DFT results

Q: What does r2SCAN+SOC give for a neutral Sb interstitial in La5YSb6 [C2/m] (36-atom cell, from the pure elements) (remark: doubtful: it includes the strain energy of another functional's geometry)?
A: The E$_f$ is 2.6 eV.